Computed values

Q: What does ωB97M(2)//PBE0-D3(BJ) give for the gas-phase reaction P(iBu)3 → PH(iBu)2 + Me2C=CH2 (remark: not checked against measurements)?
A: The ΔH_rxn at 298 K is 99.0 kJ mol⁻¹.

Q: What does PW6B95-D3(BJ)//ωB97X-D3(BJ) give for the gas-phase reaction MoOF4 + Si(OH)(OSiH3)3 → MoO(OH)F3 + SiF(OSiH3)3 (second reactant: a molecular model of a lone silanol; surface modeled: silica) (remark: not checked against measurements)?
A: The ΔrH(298 K) is -21.7 kJ mol⁻¹.

Task: estimate the r2SCAN-D4//ωB97X-D3(BJ) result for the gas-phase reaction HfI4 + B(OH)(OSiH3)2 → Hf(OB(OSiH3)2)I3 + HI (second reactant: a molecular model of boron's hydroxyl; surface modeled: silica) (remark: not checked against measurements; the new group bends back onto the metal, which a surface may not allow).
Answer: ΔrH(298 K) -10.3 kJ mol⁻¹

Task: estimate the PBE0-D3(BJ)//ωB97X-D3(BJ) result for the gas-phase reaction HfI4 + SiH3OH → Hf(OSiH3)I3 + HI (second reactant: a molecular model of a lone silanol, in its smallest model; surface modeled: silica) (remark: not checked against measurements).
Answer: ΔrH(298 K) -24.9 kJ mol⁻¹

Task: estimate the ωB97M-V//PBE0-D3(BJ) result for the gas-phase reaction Sn(nBu)Cl3 → SnHCl3 + C4H8 (C4H8: 1-butene) (remark: not checked against measurements).
Answer: ΔH_rxn at 298 K 127.9 kJ mol⁻¹, G(products) − G(reactants) at 298 K and 1 bar 79 kJ mol⁻¹, G(products) − G(reactants) at 500 K and 1 bar 43 kJ mol⁻¹ and G(products) − G(reactants) at 700 K and 1 bar 7 kJ mol⁻¹

Q: What does r2SCAN-D4//ωB97X-D3(BJ) give for the gas-phase proton-transfer reaction SiH₃N(CH₃)₂ + HI → SiH₃I + HN(CH₃)₂?
A: The ΔrH(298 K) is -30.3 kJ mol⁻¹.

Q: What does ωB97M-V//PBE0-D3(BJ) give for the gas-phase reaction Al(C2H5)I2 → Al(C2H5)I + I (remark: not checked against measurements)?
A: The ΔrH(298 K) is 337.2 kJ mol⁻¹.

Task: estimate the RPBE//PBE0-D3(BJ) result for the gas-phase reaction CH3CH(CH3)NC(CH3)NC(CH3)CH3 → CH3C(CH3)NC(CH3)N + CH3CHCH3 (remark: not checked against measurements).
Answer: ΔrH(298 K) 255.3 kJ mol⁻¹

Task: estimate the r2SCAN-D4//ωB97X-D3(BJ) result for the exchange reaction CrO₂Cl₂(g) + Si₂H₆(g) → CrH(O)₂Cl(g) + SiH₃SiH₂Cl(g) (remark: not checked against measurements; a species has a lower, rearranged form).
Answer: ΔrH(298 K) 24.1 kJ mol⁻¹

Task: estimate the ωB97M(2)//PBE0-D3(BJ) result for the gas-phase reaction PH2(OMe) → PH3 + HCHO (remark: not checked against measurements).
Answer: ΔH_rxn at 298 K 81.5 kJ mol⁻¹

Task: estimate the ωB97M-V//PBE0-D3(BJ) result for the gas-phase reaction Ge(NEt2)4 + HF → GeF(NEt2)3 + HNEt2 (remark: not checked against measurements).
Answer: ΔH_rxn at 298 K -68.9 kJ mol⁻¹, G(products) − G(reactants) at 298 K and 1 bar -88 kJ mol⁻¹, G(products) − G(reactants) at 500 K and 1 bar -100 kJ mol⁻¹ and G(products) − G(reactants) at 700 K and 1 bar -111 kJ mol⁻¹

Q: What does ωB97M-V//PBE0-D3(BJ) give for the gas-phase reaction Al(CH2CHCH2)Cl2 → Al(CH2CHCH2)Cl + Cl (remark: not checked against measurements)?
A: The ΔrH(298 K) is 490.7 kJ mol⁻¹.